DFT results

Crystal; Symmetry; Functional; Result
Rb7H5S; Cmcm; r²SCAN+rVV10; cell volume per atom 28.7 Å^3/atom
CaMn2B6; Immm, no. 71; r²SCAN; "avg. Bader vol. (Ca) 11.7 Å^3; avg. Bader vol. (Mn) 9.1 Å^3; avg. Bader vol. (B) 8.8 Å^3"
C3HAg2N3O3; C2/c, no. 15; r²SCAN+rVV10; "avg. Bader vol. (Ag) 19.1 Å^3; avg. Bader vol. (C) 3.9 Å^3; avg. Bader vol. (O) 14.4 Å^3; avg. Bader vol. (N) 11.9 Å^3; avg. Bader vol. (H) 1.9 Å^3"
Sn5GeSe6; C2/m, no. 12; r²SCAN+rVV10; "αs (opaque sample) 40 %; T_lum (film thickness 10 nm) 8 %; width of the photon-energy range with hyperbolic dispersion 0.00 eV; average interband ε₂ between 800 and 2500 nm 23"